Calculated properties

PrScPt (I4/mmm), species: H2 O2; DFT-r2SCAN; energy liberated on incorporation of H$_2$: 1.99 eV per molecule; gravimetric H$_2$ uptake in the first step: 0.32 %; energy liberated on incorporation of O$_2$: 12.29 eV per molecule; gravimetric O$_2$ uptake in the first step: 2.9 %
SrGdPt$_2$ (Pmmn), species: H2 O2; DFT-r2SCAN; energy liberated on incorporation of H$_2$: 1.30 eV per molecule; gravimetric H$_2$ uptake in the first step: 0.11 %; energy liberated on incorporation of O$_2$: 10.53 eV per molecule; gravimetric O$_2$ uptake in the first step: 0.8 %
Gd3Y2Pt2Pb (I-42m), species: H2; DFT-r2SCAN; energy liberated on incorporation of H$_2$: 2.10 eV per molecule; gravimetric H$_2$ uptake in the first step: 0.09 %